{"formula": "Pb2Nb2O7", "sg": "C2/m", "xc": "DFT-r2SCAN", "remark": "doubtful", "hole mass (harmonic mean over directions) [m_e]": 0.972}
{"formula": "SrIr3B2", "sg": "P6/mmm", "xc": "r2SCAN+SOC", "energy of formation [eV/atom]": -0.55}
{"formula": "SnHg3Se2Te2", "sg": "Fmm2", "xc": "DFT-HSE06", "remark": "without LO-TO splitting", "top optical phonon [cm-1]": 137}
{"formula": "CaY2Pt2Au", "sg": "I4mm", "xc": "DFT-HSE06", "density of states within about 0.4 eV of the Fermi level [states/eV per atom]": 0.483, "shear modulus (Hill average) [GPa]": 33.53, "Young's modulus (Hill average) [GPa]": 88.25, "highest zone-centre vibration of the computed cell [cm⁻¹]": 206.9, "Poisson's ratio (Hill average)": 0.316, "longitudinal speed of sound in a polycrystal [km/s]": 3.517}
{"formula": "Ba2La4SO7", "sg": "R3m", "case": "+4.5% biaxial strain in the (0001) plane, other dimensions held", "xc": "DFT-PBEsol", "energy relative to the unstrained cell [meV/atom]": 46.08, "mean in-plane stress, positive in tension [GPa]": 7.034}
{"formula": "PtSn3S7Se", "sg": "R3m", "xc": "DFT-r2SCAN", "energy of formation [eV/atom]": -0.50}
{"formula": "In3Ga3S3Te2Se", "sg": "P31m", "xc": "rVV10", "volume [Å³/atom]": 28.4}
{"formula": "In2Al4AsPSb4", "sg": "Cm", "xc": "LAK", "remark": "doubtful: the gap is so narrow that the bands may be inverted", "hole mass (harmonic mean over directions) [m_e]": 0.181}
{"formula": "Au2CuZn4", "sg": "R-3m", "xc": "DFT-HSE06", "density of states within about 0.2 eV of the Fermi level [states/eV per atom]": 0.245}
{"formula": "Fe5Ni3", "sg": "R32", "xc": "r2SCAN+rVV10", "volume [Å³/atom]": 11.5}
{"formula": "full-Heusler MnRh2Si", "xc": "DFT-PBEsol", "volume [Å³/atom]": 12.9}
{"formula": "Cu2CdSnS2TeSe", "sg": "P1", "xc": "MACE-MPA-0 (machine-learned potential)", "energy of formation [eV/atom]": -0.35}
{"formula": "ZrTaNb2N4", "sg": "P4mm", "xc": "PBEsol+DMFT", "largest lasting moment of a d shell in the paramagnet [μB]": 0.107, "largest instantaneous moment of a d shell [μB]": 1.595}
{"formula": "Ca2CuPtN", "sg": "P4/mmm", "xc": "PET-OMat-S (machine-learned potential)", "lowest optical phonon at the zone centre (negative if imaginary) [cm⁻¹]": 35.62}
{"formula": "Sr2NiCu", "sg": "R3m", "xc": "PBEsol+SOC", "density of states within about 0.2 eV of the Fermi level [states/eV per atom]": 0.755}
{"formula": "MgWRh2", "sg": "P4/mmm", "xc": "DFT-PBEsol", "elastic Debye temperature [K]": 397.4}